Computed values

DFT-PBEsol predicts that rhombohedral YNaS2 [R-3m, no. 166] has a lowest zone-centre optic mode frequency (negative when imaginary) of 127.8 cm^-1, a direction-averaged optical dielectric constant of 5.380, a directionally averaged long-wavelength refractive index of 2.320 and a refractive index difference ne − no of -0.310.
rev-vdW-DF2 predicts that orthorhombic SnCd3S2Se2 [Cmmm, no. 65] has a lowest zone-centre optic mode frequency (negative when imaginary) of 30.55 cm^-1.
DFT-r2SCAN gives rhombohedral ZnLaPO [R-3m, no. 166] (uniaxial strain ∥ [11-20]: -4.5%) a lowest zone-centre optic mode frequency (negative when imaginary) of 73.19 cm^-1.
DFT-PBEsol predicts that cubic Rh7Co [Fm-3m, no. 225] (remark: not the ground state) has a lowest zone-centre optic mode frequency (negative when imaginary) of 113.0 cm^-1.
PET-OMat-S+D3(BJ) (machine-learned potential) gives rhombohedral Zn3Cd2S2Te3 [R3m, no. 160] (under biaxial strain of +2.4% in the (0001) plane, other dimensions fixed) a lowest zone-centre optic mode frequency (negative when imaginary) of 26.66 cm^-1.
r2SCAN+D3(BJ)-ATM predicts that monoclinic PdK2O3 [C2/m, no. 12] has a lowest zone-centre optic mode frequency (negative when imaginary) of 56.47 cm^-1.
DFT-PBEsol predicts that orthorhombic Al3GaN3P [Amm2, no. 38] has a lowest zone-centre optic mode frequency (negative when imaginary) of 94.80 cm^-1.
DFT-r2SCAN predicts that cubic SnZrRa2O6 [Fm-3m, no. 225] (under biaxial strain of +2% in the (001) plane, other dimensions fixed) has a lowest zone-centre optic mode frequency (negative when imaginary) of 88.14 cm^-1, a direction-averaged optical dielectric constant of 4.415, a directionally averaged long-wavelength refractive index of 2.101 and a refractive index difference ne − no of -0.001.